Simulation summary

a single Cl adatom on bare rutile TiO2(110) was studied in r²SCAN+rVV10 (remark: may depend on the cell and k-mesh; depends on the slab's thickness), where its distance to the nearest Ti atom (at its lowest site) equals 2.21 Å, its height above the clean surface's outermost atom (at its lowest site) equals 1.27 Å, its Bader charge (at its lowest site) equals -0.50 e and its magnitude of its Hirshfeld spin moment (at its lowest site) equals 0.01 μB.

one Zr adatom at the A step of Ti(0001), the step with a square microfacet was studied in DFT (PBEsol), where its distance to the nearest Ti atom (at the step's foot) equals 2.66 Å and its magnitude of its Hirshfeld spin moment (at the step's foot) equals 0.01 μB.

an isolated Ge adatom on the clean, Ti-terminated TiN(111) surface was studied in rev-vdW-DF2, where its distance to the nearest Ti atom (at its lowest site) equals 2.58 Å, its height above the clean surface's outermost atom (at its lowest site) equals 1.95 Å, its Bader charge (at its lowest site) equals -0.94 e and its magnitude of its Hirshfeld spin moment (at its lowest site) equals 0.02 μB.